| Crystal | Space group | System | Theory | Remark | Result |
|---|---|---|---|---|---|
| V4CN3 | Pm-3m | uniaxially strained by -3.6% along [001], zero transverse strain | PET-OMat-S (machine-learned potential) | - | elastic strain energy 24.72 meV/atom; uniaxial normal stress (compression negative) -26.45 GPa |
| Sn3GeSi2N8 | Pm | +1.5% strain applied along the [010] axis | PET-OMat-S (machine-learned potential) | - | elastic strain energy 2.808 meV/atom; uniaxial normal stress (compression negative) 4.203 GPa |
| Cr3MnSi4 | R3 | biaxially strained by +1.6% in the (0001) plane | MACE-MPA-0 (machine-learned potential) | - | elastic strain energy 7.211 meV/atom; mean biaxial stress (tension positive) 5.714 GPa |
| Al2AsSb | Pmn21 | -4.5% uniaxial strain along [010], other dimensions held | GGA-PBEsol | - | elastic strain energy 20.27 meV/atom; uniaxial normal stress (compression negative) -5.696 GPa |
| magnesium metagermanate ilmenite | - | +1.5% strain applied along the [11-20] axis | PET-MAD-S 1.6 (machine-learned potential) | - | elastic strain energy 2.039 meV/atom; uniaxial normal stress (compression negative) 4.518 GPa |
| K2NiF4-type barium orthostannate | - | biaxially strained by +3% in the (110) plane | BLYP | - | elastic strain energy 17.26 meV/atom; mean biaxial stress (tension positive) 4.856 GPa |
| Cu2GaAlO4 | P-3m1 | biaxially strained by +1% in the (0001) plane | GGA-PBE | - | elastic strain energy 1.941 meV/atom; mean biaxial stress (tension positive) 2.799 GPa |
| Mg2ZnO3 | P-3m1 | biaxially strained by +2% in the (0001) plane | revPBE+U+D4 | - | elastic strain energy 6.459 meV/atom; mean biaxial stress (tension positive) 4.330 GPa |
| cubic perovskite lead metastannate | Pm-3m | +1% strain applied along the [001] axis | CHGNet 0.3.0 (machine-learned potential) | - | elastic strain energy 0.734 meV/atom; uniaxial normal stress (compression negative) 1.679 GPa |
| GeSiO4 | I-4 | -3% strain applied along the [100] axis | rigid-ion Morse (force field) | doubtful | elastic strain energy 6.249 meV/atom; uniaxial normal stress (compression negative) -3.290 GPa |
| In2Ga2AsSb3 | Cm | biaxially strained by +1.5% in the (001) plane | PET-OMat-S+D3(BJ) (machine-learned potential) | - | elastic strain energy 3.414 meV/atom; mean biaxial stress (tension positive) 1.172 GPa |
| GeSi2N4 | R3m | (11-20) in-plane biaxial strain of +3.6%, no out-of-plane cell relaxation | SevenNet-0 (machine-learned potential) | - | elastic strain energy 47.05 meV/atom; mean biaxial stress (tension positive) 20.59 GPa |
| SnPbSi2Ge4 | Fmm2 | biaxially strained by -4.5% in the (001) plane | PET-MAD-S 1.6 (machine-learned potential) | - | elastic strain energy 33.54 meV/atom; mean biaxial stress (tension positive) -4.835 GPa |
| CaLaSn6 | P4/mmm | biaxially strained by -1% in the (110) plane | PET-OMAD-S (machine-learned potential) | - | elastic strain energy 1.514 meV/atom; mean biaxial stress (tension positive) -0.927 GPa |
| BaMg2Bi2 | P-3m1 | +2.4% uniaxial strain along [0001] | PET-OMat-S (machine-learned potential) | - | elastic strain energy 2.752 meV/atom; uniaxial normal stress (compression negative) 1.059 GPa |
| Pb2TiSnO6 | Fm-3m | +1% strain applied along the [110] axis | GGA-PBEsol | - | elastic strain energy 0.373 meV/atom; uniaxial normal stress (compression negative) 1.265 GPa |
| SnSi2O6 | C222 | +3% uniaxial strain along [010] | GGA-PBEsol | - | elastic strain energy 2.199 meV/atom; uniaxial normal stress (compression negative) 1.571 GPa |
| Cu2InGaSe4 | I-4 | biaxially strained by +2% in the (001) plane | RPBE+D3 | - | elastic strain energy 3.348 meV/atom; mean biaxial stress (tension positive) 1.139 GPa |
| GeSi5N8 | I-4 | (110) in-plane biaxial strain of +2%, no out-of-plane cell relaxation | GFN1-xTB (tight binding) | - | elastic strain energy 11.99 meV/atom; mean biaxial stress (tension positive) 8.671 GPa |
| marcasite-type iron diselenide | Pnnm | biaxially strained by +1% in the (010) plane | WC | - | elastic strain energy 3.256 meV/atom; mean biaxial stress (tension positive) 3.069 GPa |
| Cd4S3Se | P3m1 | biaxially strained by -1% in the (0001) plane | Stillinger-Weber (force field) | - | elastic strain energy 2.114 meV/atom; mean biaxial stress (tension positive) -1.351 GPa |
| MnP-type NiSi | Pnma | -0.5% uniaxial strain along [010] | GFN1-xTB (tight binding) | doubtful: it relaxed to a cell whose proportions differ from the given one's by over 8% | elastic strain energy -0.013 meV/atom; uniaxial normal stress (compression negative) -0.332 GPa |
| SnPt3S2Se6 | - | two-dimensional (2D) nanosheet, +1.6% uniaxial strain along the shortest lattice vector, other dimensions fixed | GGA-PBE | - | elastic strain energy 2.308 meV/atom; in-plane uniaxial stress (+ tensile, − compressive) 1.178 N/m |
| Li2H2SeO5 | P2_1 | -1.6% strain applied along the [001] axis | MACE-MPA-0 (machine-learned potential) | - | elastic strain energy 0.387 meV/atom; uniaxial normal stress (compression negative) -0.626 GPa |